Calculations on an ordered monolayer of the phosphonic acid C10H6F17O3P (R-PO(OH)2 → RPO3H* + ½ H2, R = 1H,1H,2H,2H-perfluorodecyl) on bare Pd(111) (3.81 molecules per nm², 1 per cell) with rev-vdW-DF2 (remark: not checked against measurements; r2SCAN+rVV10's magnetism here may be an artefact) yield an energy of reaction per attached molecule starting from the unfunctionalised substrate and the gas (negative if downhill) of -1.54 eV, an areal reaction energy ΔE/A (uncoated surface and gas as reference, ΔE < 0 favorable) of -5.9 eV/nm² and a φ (uncoated substrate) of 5.60 eV.
Calculations on O at an interstitial site in amorphous Ga-Zn oxide (Ga:Zn = 2:1 at. ratio) (at a site where it rests at charge 0 as a peroxide ion, with O bonded to Ga at 1.90 Å, and O bonded to Zn at 2.05 Å, Zn at 2.08 Å, Ga at 2.19 Å) with r2SCAN (remark: a learned potential made the glass; not checked against measurements, and a related check on crystals missed; the RPA puts such levels lower in energy; one site in one model; includes a lasting rearrangement of the glass) yield an E_CBM - E(0/-2) of 1.04 eV.